Simulation summary

According to HSE06 ΔSCF on r2SCAN+rVV10 geometries, an N atom (in C8H23HfN4; bonded to 2 C and Hf; one of 2 alike) of the adsorbed product of the step O-Hf(NEtMe)3* + Me2NNH2 → O-Hf(NEtMe)2(NHNMe2)* + HNEtMe (earlier: Hf(NEtMe)4 binds at O-H and loses NEtMe as HNEtMe) on SiO2(101) (α-cristobalite, single SiOH: 4.9 nm⁻²) (adsorbate coverage of 0.61 per nm²) (remark: not checked against measurements; the product may have lower forms) has a nitrogen 1s core-level shift (CLS) from the N site with 2 C and one Hf as nearest neighbours in an isolated Hf(NEtMe)4 molecule of -0.16 eV.
According to RPBE on r2SCAN geometries, Hf on Sc's site in Al3Sc (space group Pm-3m) (remark: not checked against measurements) has a Hf impurity formation energy, referenced to bulk Hf and bulk Sc of 0.22 eV.
According to DD-RSH-CAM, Er at the Si position (Er_Si) in 4H-SiC (site 2a, first coordination shell 4 × C, average site–C distance 1.88 Å) (remark: this method missed its lab check; 4f levels left out) has a donor level (1+/0) above Ev of 0.40 eV, a donor level (1+/0) below Ec of 2.94 eV, an acceptor level (0/1-) above Ev of 0.90 eV and an acceptor level (0/1-) below Ec of 2.44 eV. Measurements on SiC (4H, P63mc) find a defect level above the valence band of 0.75 eV (for Er, donor, DLTS).
According to r2SCAN-D4/SMD//B3LYP-D4, the aqueous-phase scission of the Si-O linkage by HF2⁻ in the Si(CH3)(OH)2-OSiH3 cluster representing an organosilicate low-κ dielectric (3 additional explicit water molecules, 1 M etchant, associative mechanism) (remark: this method missed its lab check) has a Gibbs free energy of the reactant complex relative to the separated reactants at 25 °C of 4.2 kJ mol⁻¹, a ΔG‡(TS1) vs. separated reactants (Si–F formation + H transfer, 25 °C) of 48.7 kJ mol⁻¹, a Gibbs free energy of the intermediate (adduct) relative to the separated reactants at 25 °C of 42.3 kJ mol⁻¹, a Gibbs free energy ΔG at 25 °C of the second transition state, in which the Si–O bond breaks and H is transferred, referenced to infinitely separated reactants of 44.7 kJ mol⁻¹ and a Gibbs free energy change from the separated reactants to the product complex at 25 °C of -0.4 kJ mol⁻¹.
At the transition-state theory on ωB97M-V//PBE0-D3(BJ) level, the gas-phase reaction SiMe3(NiPr2) → SiMe3(NHiPr) + propene (remark: not checked against measurements) shows a log10 k∞ (s⁻¹) at 200 °C of -18.0, a log10 k∞ (s⁻¹) at 300 °C of -12.6 and a log10 k∞ (s⁻¹) at 400 °C of -8.7.
According to transition-state theory on rev-vdW-DF2//r2SCAN+rVV10, bis(acetylacetonato)dioxomolybdenum adsorbed on OH-terminated a-WO3 (4.1 OH/nm²) as a model for tungsten native oxide (at a gas pressure of 10 Pa, in a 1.46 nm² simulation cell) (remark: not checked against measurements; one patch of a glass that a learned potential made) has a log10 θ_mol,eq (fractional, non-reactive) at 250 °C of -3.7.
At the PBE0-D3(BJ) level, gaseous Ga(OEt)3 shows a d(Ga-O), centre to ligand of 1.766 Å, an IAO atomic charge at the Ga center of 1.22 e and a QTAIM atomic charge q(Ga) at the central atom of 1.87 e.
According to r2SCAN+rVV10 with PBEsol's Born charges and ε∞, perovskite SrTiO3 with 1 Sr vacancy and 1 O vacancy in 4 formula units (lowest arrangement found, stress-free, space group P1, pseudocubic axes a ≤ b ≤ c, single domain at 0 K and fixed strain) (remark: this method missed its lab check; functionals disagree on whether it's polar; seems to include a switch that may be irreversible; the cell is polar, so this may be a frozen ferroelectric's response; omits the quantum motion that keeps real SrTiO3 non-polar) has an εr along b between E = −1 and +1 MV/cm of 119, an induced polarisation along the b axis at 1 MV/cm, in the stiffer sense of 3.79 μC cm⁻², an energy stored per unit volume in a 1 MV/cm field along the stiffer of the ±b directions of 1.70 J/cm³, a P_ind along b at 1 MV/cm (softer field polarity) of 17.02 μC cm⁻² and a stored energy density ∫E dP from 0 to 1 MV/cm along b, on the softer side of the P–E curve of 2.63 J/cm³.
According to GGA-PBEsol, Zn at the (11-21)[1-100] symmetric tilt grain boundary in hcp Ru (one solute atom per 0.84 nm²) (remark: the same calculation in r2SCAN missed its lab check) has a solute binding energy at the most stable site relative to a substitutional site in bulk Ru, negative if bound of -0.62 eV.
According to B2GP-PLYP-D3(BJ)//ωB97X-D3(BJ), the gas-phase ion-pair formation e⁻ + ZnMe2(NHMe2) → ZnMe(NHMe2)⁺ + CH3⁻ + e⁻ (remark: not checked against measurements) has a 0 K thermochemical limit for the reaction of 7.84 eV.
According to PBE0-D3(BJ) on r2SCAN+rVV10 geometries, one H2O molecule in amorphous HfAl2O5 (at one cell's bottleneck, centred 1.72 Å from the nearest atom of the undisturbed glass, closest contact H to O 1.45 Å) (remark: not checked against measurements; a learned potential made the glass; bonds of the glass change; for the intact gas, which may also react with the glass; the gas reacts beyond the saddle) has an activation energy for permeation, from the gas phase to the top of the easiest path through the glass of 2.00 eV and a diffusion barrier (highest point on the lowest-barrier path through the glass, relative to the lowest-energy site) of 2.91 eV.
According to r2SCAN-D4//PBE0-D3(BJ), the gas-phase reaction SiCpCl3 → SiCpCl2 + Cl has a ΔH_diss(298 K) of the bond of 450.6 kJ mol⁻¹.
At the r2SCAN meta-GGA level, an O atom (neighbours Ga at 1.85 Å (which has 3 O), Zn at 2.01 Å (4 O), Zn at 2.06 Å (4 O), Zn at 2.08 Å (4 O); 2.84 Å from the defect) at an O vacancy (charge +1; the missing O was bonded to 2 Ga and 1 Zn; nearest metals Ga at 1.6 Å, Ga at 1.9 Å, Zn at 2.2 Å, Zn at 3.0 Å and Zn at 3.4 Å) in amorphous GaZnO_x (Ga/Zn = 1/5) (remark: a learned potential made the glass; the structure isn't a minimum in HSE06; this form is never the stable one in HSE06) shows a site-projected s spin magnetisation (PAW sphere) of 0.003 electrons and an on-site p spin magnetisation within the PAW radius of 0.048 electrons.
According to GGA-PBEsol, interstitial Mg in zinc-blende InP (space group F-43m) (charge +2) has a Mg–P distance to the 4 nearest P neighbors of 2.55 Å, a harmonic magnesium–phosphorus stretch constant for the 4 closest phosphorus atoms of 3.0 eV/Å², a Mg–In distance to the 6 nearest In neighbors of 3.11 Å and a harmonic magnesium–indium stretch constant for the 6 closest indium atoms of 1.7 eV/Å².
According to r2SCAN meta-GGA, a Zn atom (bonded to 4 O; 3.59 Å from the defect) at interstitial H (charge +1; as a hydroxyl; nearest metals Zn at 2.5 Å, Zn at 2.5 Å, Zn at 2.6 Å, Zn at 2.6 Å and Zn at 2.6 Å) in amorphous In-Zn oxide (In:Zn = 1:3) (remark: such values missed their lab check; a learned potential made the glass; includes a lasting rearrangement of the glass) has a zinc-67 quadrupolar coupling C_Q of 23.7 MHz and a ηQ of 0.04.
At the r2SCAN meta-GGA level, the Σ3 (441)/(225)[1-10] asymmetric tilt grain boundary in CsCl-type RuAl shows a radius of the largest sphere that contains no nucleus of 2.09 Å.